First-principles data

| compound | symmetry | method | result |
|---|---|---|---|
| Fe2VGa | Fm-3m | DFT (r2SCAN) | formation energy E_f of the most favorable swap defect between two different elements 0.73 eV |
| ZnBa3O4 | Pnma | r²SCAN+rVV10 | crystal density 6.44 g/cm3; decomposition energy (negative if stable) 80 meV/atom; E_coh per atom 4.99 eV per atom |